Computed values

[PBE] InCu3Mn2 (Cmc2_1): largest spin moment on one atom = 3.790 μB
[r²SCAN] MnIn2Ti3O9 (C2/m): largest spin moment on one atom = 4.450 μB
[PBE+U] GeCr4O7 (P6_3): largest spin moment on one atom = 3.490 μB
[PBEsol] 9R-BaMnO3 (R-3m) (remark: not the ground state): largest spin moment on one atom = 2.666 μB, energy relative to the P63cm structure = -10.31 meV/atom; vs expt.: BaMnO3 (hexagonal, P63/mmc): ordered moment = 3 μB (for Mn, 1.8 K)